DFT results

Zr (10-11) (P6₃/mmc) on BAs (110) (F-43m) was studied in r²SCAN+rVV10 with HSE06 band edges (remark: this method failed a lab check: a barrier's change between two metals on one substrate), where its n-type Schottky barrier height equals 1.04 eV and its p-type Schottky barrier height equals 0.713 eV.
Within r²SCAN+rVV10 with HSE06 band edges, a KMgF₃ (100) (Pm-3m)/MgAs₄ (101) (P4₁2₁2) heterostructure is found to have a hole barrier from KMgF₃ into MgAs₄ of -5.55 eV and an electron barrier from MgAs₄ into KMgF₃ of 2.85 eV.
Within r²SCAN+rVV10 with HSE06 band edges, monolayer antimonene on a Mo (110) electrode (remark: this method failed a lab check: a barrier's change between two contacts, against spectra) is found to have an n-type Schottky barrier height of 0.834 eV and a p-type Schottky barrier height of 0.635 eV.
Within r²SCAN+rVV10, a film of Co₂FeSi (100) (Fm-3m) on SnF₄ (001) (I4/mmm) (remark: this method failed a lab check: work of separation) is found to have a W_sep of 1.09 J m-2.
a MgBr₂ (0001) (P-3m1)/MgB₇ (001) (Imma) heterostructure was studied in r²SCAN+rVV10 with HSE06 band edges, where its hole barrier from MgBr₂ into MgB₇ equals -2.94 eV and its electron barrier from MgB₇ into MgBr₂ equals 0.367 eV.
SiH/BiBrTe bilayer was studied in r²SCAN+rVV10 with HSE06 band edges (remark: this method failed a lab check: barrier for holes), where its hole barrier from BiBrTe into SiH equals -0.356 eV.
monolayer PtTe₂ on a Pt (110) electrode was studied in r²SCAN+rVV10 with HSE06 band edges (remark: the sheet didn't stay whole; this method failed a lab check: a barrier's change between two contacts, against spectra), where its n-type Schottky barrier height equals 1.03 eV and its p-type Schottky barrier height equals -0.382 eV.
Within r²SCAN+rVV10 with HSE06 band edges, a SnF₃ (111) (Fm-3m)/HfO₂ (101) (P4₂/nmc) heterostructure is found to have a hole barrier from SnF₃ into HfO₂ of 0.470 eV and an electron barrier from HfO₂ into SnF₃ of -1.86 eV.
TaN (100) (Fm-3m) on NaF (100) (Fm-3m), lattice match 2 was studied in r²SCAN+rVV10 with HSE06 band edges (remark: this method failed a lab check: a barrier's change between two metals on one substrate), where its n-type Schottky barrier height equals 1.88 eV and its p-type Schottky barrier height equals 6.95 eV.
R-3m CaGa2As2(10-14) on P-3m1 AgScSe2(10-12) was studied in r²SCAN+rVV10 with HSE06 band edges, where its hole barrier from CaGa₂As₂ into AgScSe₂ equals 1.44 eV and its electron barrier from AgScSe₂ into CaGa₂As₂ equals 0.489 eV.
Within r²SCAN+rVV10 with HSE06 band edges, P63/mcm Zr5Ge3(0001) on Fm-3m ThO2(111) (remark: this method failed a lab check: a barrier's change between two metals on one substrate) is found to have an n-type Schottky barrier height of 1.49 eV and a p-type Schottky barrier height of 4.54 eV.
the InGaAs (In content 68.75%)–In₀.₁₈₇₅Al₀.₈₁₂₅As₀.₈₇₅Sb₀.₁₂₅ heterointerface, coherently strained to (001)-oriented InP was studied in HSE06+SOC, where its electron barrier from In₀.₆₈₇₅Ga₀.₃₁₂₅As into In₀.₁₈₇₅Al₀.₈₁₂₅As₀.₈₇₅Sb₀.₁₂₅ equals 0.939 eV, its hole barrier from In₀.₆₈₇₅Ga₀.₃₁₂₅As into In₀.₁₈₇₅Al₀.₈₁₂₅As₀.₈₇₅Sb₀.₁₂₅ equals 0.260 eV, its theoretical Eg(In₀.₆₈₇₅Ga₀.₃₁₂₅As) equals 0.477 eV and its theoretical Eg(In₀.₁₈₇₅Al₀.₈₁₂₅As₀.₈₇₅Sb₀.₁₂₅) equals 1.68 eV.
an Al₂O₃ (100) (C2/m)/GaAs (100) (F-43m) heterostructure was studied in r²SCAN+rVV10 with HSE06 band edges, where its hole barrier from Al₂O₃ into GaAs equals -4.01 eV and its electron barrier from GaAs into Al₂O₃ equals 1.33 eV. Measurements on the interface of GaAs with Al2O3 find a valence band offset of 3.67 eV (GaAs's edge is the higher, film, HR-XPS core-level) and a conduction band offset of 2.09 eV (Al2O3's edge is the higher, (100) face, ALD film on S-passivated n-GaAs, XPS and energy loss).
Within r2SCAN, Hf₄Ta₂AlC₅ in P6₃/mmc is found to have an elastic shear modulus of 172 GPa and a modulus of elasticity of 409 GPa.
Within r²SCAN+rVV10, V (110) on brookite-structured TiO₂ (110) (remark: this method failed a lab check: a work of adhesion's change between two substrates) is found to have a W_sep of 2.89 J m-2, a work of adhesion (capped at twice the metal surface energy) of 2.89 J m-2 and a Young–Dupré contact angle of 90.7 °.
Within r²SCAN+rVV10, CuAu (101) on Mo₂N (101) is found to have a W_sep of 2.23 J m-2, a work of adhesion (capped at twice the metal surface energy) of 2.23 J m-2, a Young–Dupré contact angle of 54.3 ° and a vertical distance across the interface of 2.05 angstrom.